Simulation summary

formula  symmetry  case  functional  result
NiAs-type aluminum monophosphide  P6_3/mmc, hexagonal  rhenium at the aluminum position (ReAl), 1 of 24 replaced  r2SCAN+SOC  electronic density of states near the Fermi level (within about 0.4 eV) 0.202 states/eV per atom
trigonal Cu1 Pt2 Si2 Sr1 (10-10) surface  P-3m1, trigonal  film thickness 7.2 Å  GGA-PBEsol  surface energy 1.73 J/m²